First-principles data

Crystal	Case	Method	Result
isolated neutral Rb–Nb diatomic system	lowest-lying electronic state obtained	scalar-relativistic r2SCAN	highest occupied orbital energy (0.7 Å apart) -4.52 eV; highest occupied orbital energy (0.8 Å apart) -4.25 eV; highest occupied orbital energy (0.9 Å apart) -4.26 eV; highest occupied orbital energy (1 Å apart) -4.61 eV; highest occupied orbital energy (1.1 Å apart) -4.10 eV; highest occupied orbital energy (1.2 Å apart) -3.81 eV
isolated neutral F–Tc diatomic system	lowest-lying electronic state obtained	scalar-relativistic r2SCAN	highest occupied orbital energy (0.2 Å apart) -3.56 eV; highest occupied orbital energy (0.25 Å apart) -3.63 eV; highest occupied orbital energy (0.3 Å apart) -3.87 eV; highest occupied orbital energy (0.35 Å apart) -3.95 eV; highest occupied orbital energy (0.4 Å apart) -3.99 eV; highest occupied orbital energy (0.45 Å apart) -4.00 eV